Simulation summary

We ran DFT (r2SCAN) on α-quartz SiO$_{2}$ (No. 154) (+1% [0001] uniaxial strain) and found that its energy relative to the unstrained cell is 0.405 meV/atom and its uniaxial stress, positive in tension is 1.026 GPa. We ran revM11 on PtHgF₆ (platinum mercury fluoride) (R-3) and found that its computed band gap is 9.82 eV. We ran DFT (r2SCAN) on AlInZn (No. 129) and found that its volume is 19.0 Å³/atom. We ran hybrid DFT (HSE06) on InPdPt (No. 12) and found that its energy of formation is -0.65 eV/atom. When Sc2RhNi (P4/mmm) is calculated with HISS, the density of states within about 0.2 eV of the Fermi level is 0.367 states/eV per atom and the mean Fermi velocity is 6.835 10⁵ m/s. When GdGa3O6 (R3) is calculated with PBEsol+U, the largest spin moment on one atom is 6.850 μB. When Hf2MoIn (Cmmm) is calculated with PBEsol+DMFT, the largest lasting moment of a d shell in the paramagnet is 0.115 μB, the largest instantaneous moment of a d shell is 1.680 μB and the mass enhancement of the quasiparticles is 1.045. We ran hybrid DFT (HSE06) on BaIn2 (Imma) (+1.5% biaxial strain in the (001) plane) and found that its computed band gap is 0.00 eV.